{"compound": "MoAl", "space_group": "Cmmm", "method": "rSCAN", "calculated bandgap [eV]": 0.0}
{"compound": "ZrSnS₂Se₂", "space_group": "P3̄m1", "method": "PBEsol", "remark": "doubtful: it includes the strain energy of another functional's geometry", "E_f [eV/atom]": -0.9}